{"compound": "aluminum nitride (AlN)", "space_group": "P6₃mc, #186", "system": "ordered alloy with tin at a site fraction x = 1/8 on the aluminum sublattice, wurtzite structure, neutral Al7SnN8 cell of symmetry Cm", "method": "RPBE", "remark": "may be of another magnetic state", "mean lattice constant a (of the host's cell) [Å]": 3.207, "mean lattice constant c (of the host's cell) [Å]": 5.210, "mean cell angle β (of the host's cell) [degrees]": 90.01}
{"compound": "tungsten (W)", "space_group": "Im3̄m, #229", "system": "ordered alloy with indium at a site fraction x = 1/16 on the tungsten sublattice, neutral W15In cell of symmetry Pm-3m", "method": "RPBE", "mean lattice constant a (of the host's cell) [Å]": 3.212}
{"compound": "Mo", "space_group": "Im-3m", "system": "ordered alloy with Al on 1 of 16 Mo sites, neutral Mo15Al cell of symmetry Pm-3m", "method": "RPBE", "mean lattice constant a (of the host's cell) [Å]": 3.171}